First-principles data

1. BeHfTe [Cmcm]: r²SCAN+rVV10 magnetic moment 0.00 μB per atom